Q: What does r2SCAN+rVV10 give for a surface Ru atom (bonded to H and 9 Ru, and to C of the adsorbate; 1.2 Å below the adsorbate-free surface's top heavy atom) beside reacted AlHMe2 (split into CH4Al (on O and Ru) and CH3 (on Ru)) on (0001) face of ruthenium with 25% of its hcp hollows filled by oxygen in a 2×2 superstructure (coverage = 0.99/nm2) (remark: other products may be lower)?
A: The Ru-H bond distance is 1.98 angstrom, the lower end of the Ru–Ru bond-length range is 2.58 angstrom, the longest Ru–Ru bond length is 2.72 angstrom and the interatomic distance of the Ru-C bond (substrate to adsorbate) is 2.32 angstrom.